1. LaNiLi in P-62m, -2.4% uniaxial strain along [0001]: PBE+SOC N(E) within ~0.2 eV of E_F 0.630 states/eV per atom
2. Ni2MnGa in Fm-3m, +1.5% uniaxial strain along [111]: DFT (r2SCAN) N(E) within ~0.2 eV of E_F 0.682 states/eV per atom, Fermi-surface average of v_F 4.319 10⁵ m/s, spin polarization near E_F -48.42 %, maximum atom-resolved spin moment 3.708 μ_B [experiment: unstrained Ni2MnGa (L2_1 austenite, Fm-3m): ordered moment 3.84 μB (for Mn, neutron diffraction)]
3. TiZrRuN3 in No. 156: DFT-PBEsol N(E) within ~0.2 eV of E_F 0.386 states/eV per atom
4. Sn2Co2Th in No. 129, ↑↓↑↓ spin stacking of (100) planes: DFT (r2SCAN) N(E) within ~0.2 eV of E_F 0.754 states/eV per atom, maximum atom-resolved spin moment 1.297 μ_B